Calculated properties

laitakarite (Bi4Se2S), under 4.5 GPa | r2SCAN+rVV10 | density of states within about 0.2 eV of the Fermi energy: 0.076 states/eV per atom
NiInSn in I4/mmm | HSE06 | lowest zone-center optical phonon frequency (negative if imaginary): 65.37 cm⁻¹
LaMgNS in #123 | LDA | cell volume per atom: 18 Å³ per atom
InCdIr4Sr4Si2 in #107 | HSE06 | cell volume per atom: 25 Å³ per atom
Ga2InSb3 in #119, under 3 GPa | r2SCANh | theoretical energy band gap: 0.9 eV
Na6OTe2 in #225 | SevenNet-l3i5 (machine-learned potential) | bulk modulus B: 21 GPa
Lu2S2Se in #71 | PBEsol | E_f: -2.0 eV atom⁻¹
SrRhP in P63/mmc | r2SCAN (remark: doubtful) | out-of-plane (c-axis) ρλ product: 103.3 10⁻¹⁶ Ω m²
ZnPt2Zr in #123 | SevenNet-0 (machine-learned potential) | G_VRH: 48.15 GPa | Hill Young's modulus EH: 133.5 GPa | elastic modulus C11: 232.9 GPa | elastic modulus C12: 151.4 GPa | elastic modulus C13: 182.2 GPa | elastic modulus C33: 311.4 GPa
ordered PbSe0.5Te0.5 in #59 | r2SCAN | unit-cell edge length a: 4.417 Å | lattice constant b: 7.716 Å | lattice parameter c: 7.651 Å | crystallographic density Dx: 7.908 g/cm³ | nearest-neighbor distance averaged over all atoms: 3.122 Å
HgCd6Se3Te4 in #160 | PBEsol | bulk modulus B: 45 GPa
Cu2BiYO4 in #164, (1,1) superlattice | CAM-B3LYP | E_onset (α = 10 μm⁻¹): 6.835 eV | power reflection coefficient at 589 nm: 9.803 % | index of refraction at 589 nm: 1.912 | optical extinction coefficient at a wavelength of 589 nm: 0.000 | index of refraction at 193 nm: 2.401 | optical extinction coefficient at a wavelength of 193 nm: 0.016